Crystal; Case; Method; Result
gaseous Cu(acac)(NH3); name: (acetylacetonato)(ammine)copper; ωB97M-V//ωB97X-D3(BJ); "contribution of copper 3d atomic orbitals to the molecular orbital that loses an electron on vertical ionization 54 %; contribution of oxygen 2p atomic orbitals to the molecular orbital that loses an electron on vertical ionization 28 %; contribution of copper 4s atomic orbitals to the molecular orbital that loses an electron on vertical ionization 7 %; contribution of carbon 2p atomic orbitals to the molecular orbital that loses an electron on vertical ionization 5 %; root-mean-square orbital radius r_rms of the electron removed by vertical ionization 1.6 Å"
gaseous CuCl(py); name: chloro(pyridine)copper; ωB97M-V//ωB97X-D3(BJ); "contribution of copper 3d atomic orbitals to the molecular orbital that loses an electron on vertical ionization 51 %; contribution of chlorine 3p atomic orbitals to the molecular orbital that loses an electron on vertical ionization 45 %; root-mean-square orbital radius r_rms of the electron removed by vertical ionization 1.6 Å"
gaseous Cu(dmap)2; name: bis(1-dimethylamino-2-propoxo)copper; ωB97M-V//ωB97X-D3(BJ); "contribution of copper 3d atomic orbitals to the molecular orbital that loses an electron on vertical ionization 37 %; contribution of oxygen 2p atomic orbitals to the molecular orbital that loses an electron on vertical ionization 28 %; contribution of nitrogen 2p atomic orbitals to the molecular orbital that loses an electron on vertical ionization 22 %; contribution of hydrogen 1s atomic orbitals to the molecular orbital that loses an electron on vertical ionization 5 %; root-mean-square orbital radius r_rms of the electron removed by vertical ionization 1.9 Å"